Calculated properties

- hafnium vanadium silicide HfVSi (F-43m): DFT-PBE formation energy from the elements 0.36 eV per atom